La₂Sn₅ on a Ge (001) substrate was studied in r2SCAN with HSE06 band edges (remark: this method failed its lab check), where its Schottky barrier to the conduction band equals 0.38 eV and its Schottky barrier to the valence band equals 0.28 eV.
Within r2SCAN+rVV10 with HSE06 band edges, a cubic ThN (111)/cubic PbSe (100) Schottky contact (remark: this method failed a lab check: a barrier's change between two metals on one substrate) is found to have a Schottky barrier to the conduction band of -0.02 eV and a Schottky barrier to the valence band of 0.18 eV.
amorphous Sr0.9Si0.1O1.1 on 4H-SiC was studied in r2SCAN with hybrid band edges (remark: a learned potential made the glass; this method failed a lab check: barrier for electrons), where its conduction band discontinuity (barrier for electrons) equals -0.13 eV.
Within r2SCAN+rVV10 with HSE06 band edges, a hexagonal Tc (101̄0)/cubic PbS (100) Schottky contact (remark: this method failed a lab check: a barrier's change between two metals on one substrate) is found to have a Schottky barrier to the conduction band of 0.14 eV.
an a-Ti₀.₈Si₀.₂O₂/GaN gate stack was studied in r2SCAN with hybrid band edges (remark: a learned potential made the glass; this method failed a lab check: barrier for electrons), where its conduction band discontinuity (barrier for electrons) equals 1.045 eV.
Within r2SCAN+rVV10 with HSE06 band edges, Au (111) bonded to LiTaO₃ (112̄0) (lithium niobate structure) is found to have a Schottky barrier to the conduction band of 1.80 eV.
Within r2SCAN+rVV10 with HSE06 band edges, Fm-3m AcH2(111) on P-62m CaAgAs(10-10) (remark: this method failed a lab check: a barrier's change between two metals on one substrate) is found to have a Schottky barrier to the conduction band of 0.28 eV and a Schottky barrier to the valence band of -0.21 eV.
Within r2SCAN+rVV10 with HSE06 band edges, C2/m Ni3Sn4(001) on F-43m GaSb(100) (remark: this method failed a lab check: a barrier's change between two metals on one substrate) is found to have a Schottky barrier to the conduction band of 0.59 eV and a Schottky barrier to the valence band of 0.02 eV.
Within r2SCAN+rVV10 with HSE06 band edges, a tetragonal TaP (001)/monoclinic SrSiO₃ (111̄) Schottky contact (remark: this method failed a lab check: a barrier's change between two metals on one substrate) is found to have a Schottky barrier to the conduction band of 2.19 eV and a Schottky barrier to the valence band of 4.26 eV.
Within r2SCAN with HSE06 band edges, ZrSi on an AlGaAs₂ (001) substrate (remark: this method failed a lab check: a barrier's change between two contacts on one III–V crystal; this method failed a lab check: a barrier's change between two nitrides or other such compounds on Si or Ge) is found to have a Schottky barrier to the conduction band of 0.77 eV and a Schottky barrier to the valence band of 0.97 eV.
a Chevrel-phase Mo₃Te₄ (011̄2)/cubic PbS (110) Schottky contact was studied in r2SCAN+rVV10 with HSE06 band edges (remark: this method failed a lab check: a barrier's change between two metals on one substrate), where its Schottky barrier to the conduction band equals 0.20 eV.
Within r2SCAN+rVV10 with HSE06 band edges, Bi (0001) bonded to LiTaO₃ (112̄0) (lithium niobate structure) is found to have a Schottky barrier to the conduction band of 1.74 eV.
Within r2SCAN+rVV10 with HSE06 band edges, the TiN (100)/1L-BiOBr junction (remark: this method failed a lab check: a barrier's change between two contacts, against spectra) is found to have a Schottky barrier to the conduction band of -0.833 eV.
an orthorhombic SrNbO₃ (101)/c-BN (100) Schottky contact was studied in r2SCAN+rVV10 with HSE06 band edges (remark: this method failed a lab check: a barrier's change between two metals on one substrate), where its Schottky barrier to the conduction band equals 3.85 eV and its Schottky barrier to the valence band equals 1.94 eV.
amorphous BaO on InGaAs2 was studied in r2SCAN with hybrid band edges (remark: a learned potential made the glass; this method failed its lab check), where its conduction band discontinuity (barrier for electrons) equals 2.153 eV.
Pm-3m HoRh(111) on R-3m GeSb2Te4(0001) was studied in r2SCAN+rVV10 with HSE06 band edges (remark: this method failed a lab check: a barrier's change between two metals on one substrate; 4f levels left out), where its Schottky barrier to the conduction band equals 0.01 eV and its Schottky barrier to the valence band equals 0.11 eV.
Within r2SCAN+rVV10 with HSE06 band edges, the PtTe/1L-PbI₂ junction (remark: this method failed a lab check: a barrier's change between two contacts, against spectra) is found to have a Schottky barrier to the conduction band of 0.442 eV.
Ti3Ir on Cd2SeTe(001) was studied in r2SCAN with HSE06 band edges (remark: this method failed its lab check), where its Schottky barrier to the conduction band equals -0.04 eV.
Within r2SCAN+rVV10 with HSE06 band edges, a monoclinic Ta₂Se₃ (101̄)/cubic PbS (110) Schottky contact (remark: this method failed a lab check: a barrier's change between two metals on one substrate) is found to have a Schottky barrier to the conduction band of -0.08 eV.
a NiAs-type RhTe (101̄1)/orthorhombic SnS (100) Schottky contact was studied in r2SCAN+rVV10 with HSE06 band edges (remark: this method failed a lab check: a barrier's change between two metals on one substrate), where its Schottky barrier to the conduction band equals 0.45 eV.
a monoclinic Pt₃Si (101̄)/CdSb-type ZnAs (010) Schottky contact was studied in r2SCAN+rVV10 with HSE06 band edges (remark: this method failed a lab check: a barrier's change between two metals on one substrate), where its Schottky barrier to the conduction band equals 0.87 eV and its Schottky barrier to the valence band equals 0.04 eV.
Within r2SCAN with HSE06 band edges, ErZn₁₂ on a ZnO (101̄0) substrate (remark: this method failed its lab check; 4f levels left out) is found to have a Schottky barrier to the conduction band of -0.17 eV.
Ni (001) bonded to LiTaO₃ (112̄0) (lithium niobate structure) was studied in r2SCAN+rVV10 with HSE06 band edges, where its Schottky barrier to the conduction band equals 1.63 eV.
a cubic ThN (100)/orthorhombic CsPbBr₃ (010) Schottky contact was studied in r2SCAN+rVV10 with HSE06 band edges (remark: this method failed a lab check: a barrier's change between two metals on one substrate), where its Schottky barrier to the conduction band equals 0.64 eV.
Within r2SCAN+rVV10 with HSE06 band edges, the In (101)/1L-BiOBr junction (remark: this method failed a lab check: a barrier's change between two contacts, against spectra) is found to have a Schottky barrier to the conduction band of -0.505 eV.
Within r2SCAN+rVV10 with HSE06 band edges, a TaN (101̄0) [P6̄2m]/monoclinic Ba₂ZnO₃ (010) Schottky contact (remark: this method failed a lab check: a barrier's change between two metals on one substrate) is found to have a Schottky barrier to the conduction band of 1.02 eV and a Schottky barrier to the valence band of 3.45 eV.
ZrSi2 on AlGaAs2(001) was studied in r2SCAN with HSE06 band edges (remark: this method failed a lab check: a barrier's change between two contacts on one III–V crystal; this method failed a lab check: a barrier's change between two nitrides or other such compounds on Si or Ge), where its Schottky barrier to the conduction band equals 0.80 eV and its Schottky barrier to the valence band equals 0.94 eV.
a cubic ZrN (100)/sillenite Bi₁₂GeO₂₀ (100) Schottky contact was studied in r2SCAN+rVV10 with HSE06 band edges (remark: this method failed a lab check: a barrier's change between two metals on one substrate), where its Schottky barrier to the conduction band equals 0.07 eV.
TiSi₂ on an AlGaSb₂ (001) substrate was studied in r2SCAN with HSE06 band edges (remark: this method failed a lab check: a barrier's change between two contacts on one III–V crystal; this method failed a lab check: a barrier's change between two nitrides or other such compounds on Si or Ge), where its Schottky barrier to the conduction band equals 0.38 eV and its Schottky barrier to the valence band equals 0.47 eV.
Within r2SCAN+rVV10 with HSE06 band edges, a tetragonal NbP (103)/rhombohedral GeSb₂Te₄ (0001) Schottky contact (remark: this method failed a lab check: a barrier's change between two metals on one substrate) is found to have a Schottky barrier to the conduction band of -0.08 eV and a Schottky barrier to the valence band of 0.20 eV.
LaIr₅ on a 4H-SiC (0001) substrate was studied in r2SCAN with HSE06 band edges (remark: this method failed its lab check), where its Schottky barrier to the conduction band equals 2.02 eV and its Schottky barrier to the valence band equals 1.12 eV.
Within r2SCAN+rVV10 with HSE06 band edges, a tetragonal Nb₅Se₄ (110)/monoclinic BiVO₄ (111̄) Schottky contact (remark: this method failed a lab check: a barrier's change between two metals on one substrate) is found to have a Schottky barrier to the conduction band of 0.54 eV.